Calculated properties

## CoSr2Se4 in Pc
r²SCAN results
highest magnetic moment on any atom: 2.17 μB
μ_0M_s: 0.00 T
magnitude of the spin polarization at the Fermi level: 0.00 %
ferromagnetic stabilization energy relative to the lowest competing magnetic order: -19 meV per magnetic atom